compound; symmetry; theory; result
Na2MnScTe4; P2/m; r2SCAN+rVV10; "⟨V_Bader⟩(Na) 10.0 Å3; ⟨V_Bader⟩(Mn) 13.5 Å3; ⟨V_Bader⟩(Sc) 11.6 Å3; ⟨V_Bader⟩(Te) 43.9 Å3"
HfFe2P2; P-3m1; r²SCAN; "phosphorus electric field gradient (Vzz) 1.43 ×10²¹ V/m²; EFG asymmetry (P) 0.33"
rhombohedral Na3Mn3CrSe8; R-3m; r²SCAN; DOS at the Fermi level 0.32 per eV per atom
tetragonal TiTaWRu; P4mm; r²SCAN; resistivity–mean free path product along the worst axis 13.2 ×10⁻¹⁶ Ω m²